| formula | symmetry | system | theory | total magnetic moment per atom [μ_B/atom] |
|---|---|---|---|---|
| FeCo3Ni3 | P63/m | -2.4% biaxial strain in the (0001) plane | DFT-r2SCAN | 1.42 |